Simulation summary

[PBE] ordered MgS₀.₅Te₀.₅ (space group #8): calculated minimum direct band gap = 1.933 eV
[PBE] Ni, (111) surface, 4.0 Å thick film: electronic density of states near the Fermi level (within about 0.2 eV) = 1.818 states/eV per atom, spin polarization around the Fermi energy = -80.52 %, maximum site-projected spin moment = 0.758 μ_B
[r2SCAN] TaWN2 (space group Imm2), (100) surface, 4.3 Å film: specific surface energy = 2.84 J/m²
[LDA+SOC] TiPtSi₂ (space group #31): electronic density of states near the Fermi level (within about 0.2 eV) = 0.437 states/eV per atom